Simulation summary

crystal  space group  system  method  remark  result  experimental value
In-Ga-O in the amorphous phase (In:Ga at. ratio 1:5)  -  O atom (bonded to 4 Ga; 3.94 Å from the defect) at an O vacancy holding two H (charge +2; as one H on metal and a hydroxyl; the missing O was bonded to 3 Ga; nearest metals Ga at 1.8 Å, Ga at 2.1 Å, Ga at 2.1 Å, Ga at 3.1 Å and Ga at 3.6 Å)  r2SCAN  such values missed their lab check; a learned potential made the glass  C_Q(¹⁷O) -3.16 MHz; quadrupolar asymmetry parameter η<sub>Q</sub> 0.67  -
gaseous GeO  -  name: germanium monoxide  binary-encounter-Bethe (BEB) theory on G0W0 levels//ωB97X-D3(BJ)  not checked against measurements  total electron-impact ionization cross section Q<sub>ion</sub>(12 eV) 0.177 Å²; total electron-impact ionization cross section Q<sub>ion</sub>(15 eV) 0.906 Å²; total electron-impact ionization cross section Q<sub>ion</sub>(20 eV) 2.10 Å²; total electron-impact ionization cross section Q<sub>ion</sub>(30 eV) 3.63 Å²; total electron-impact ionization cross section Q<sub>ion</sub>(50 eV) 4.83 Å²; total electron-impact ionization cross section Q<sub>ion</sub>(70 eV) 5.08 Å²  -
arsenic dangling bond with two Ga back-bond neighbors near the interface between Al2O3 and As-terminated GaAs(001)  -  0.7 Å into the GaAs from interface 1, the upper As-terminated (001) face of GaAs against Al2O3, total charge 0, reaction: among the atoms of As-H + HF, a step that breaks As-H and F-H and forms As-As and H-H  r2SCAN  one path at one site in one model; the start was held apart, and is no minimum; not checked against measurements  reaction energy -1.38 eV  -
hexagonal Ti<sub>3</sub>SiC<sub>2</sub>  P6<sub>3</sub>/mmc, #194  antimony diffusion by exchange with a vacancy, occupying the Si lattice site, associated with a missing Si atom  PBEsol on r2SCAN geometries  not checked against measurements  solute–vacancy binding enthalpy at 0 K (positive when the pair is bound) 0.11 eV  -
amorphous In-Ga-Zn oxide (In:Ga:Zn = 1:3:2)  -  nearest metal to an H on metal at an O vacancy holding one H (charge +1)  r2SCAN  such values missed their lab check; a learned potential made the glass; some sites include a lasting rearrangement of the glass  ⁷¹Ga QCC magnitude (C_Q), avg. of 18 sites where the metal is Ga 17.6 MHz; minimum magnitude of C_Q(⁷¹Ga) over 18 such Ga sites 7.9 MHz; magnitude of the strongest ⁷¹Ga NMR quadrupolar coupling C_Q among 18 such Ga sites 26.6 MHz; SD (1σ) of absolute ⁷¹Ga C_Q values (18 Ga sites) 5.0 MHz; mean ⁷¹Ga quadrupolar coupling strength C_Q (magnitude) over 14 sites bonded to 3 O and 1 H 17.4 MHz  -
(0001)-oriented β-Si<sub>3</sub>N<sub>4</sub> with 6.0 NH<sub>2</sub> and 6.0 NH surface species per nm²  -  band of the rock of CH3 bonded to O (4 modes per cell) at the reacting site after the step N-H* + SiPh(OMe)3 → N-SiPh(OMe)2* + MeOH, A<sub>cell</sub> = 1.5 nm²  PBEsol  such values missed their lab check in r2SCAN+rVV10; the product may have lower forms  intensity-weighted band centre (harmonic) 1155 cm-1  -
c-BN  -  Zn<sub>i</sub> defect, uncharged defects, concentration 1×10^20 cm^-3  r2SCAN + T-matrix and Boltzmann transport  this method missed its lab check  phonon thermal conductivity degradation (T = 300 K) 73 %; thermal resistivity increment ΔW (300 K) 3.4 m K/kW  -
CdTe  -  N<sub>Te</sub> defect  r2SCAN+rVV10 with HSE06 band edges + a hydrogenic model with r2SCAN's band mass  spin-orbit coupling matters here, and is left out; this method missed its lab check  acceptor ionization energy (1-/0) 0.07 eV; (1-/0) defect level below the bottom of the conduction band 1.50 eV  CdTe (F-43m): defect level above the valence band = 57 meV (for N, acceptor, Te site, hole concentration 2.75e17 cm-3, C-V and photoluminescence), defect level above the valence band = 56 meV (for N, acceptor, photoluminescence)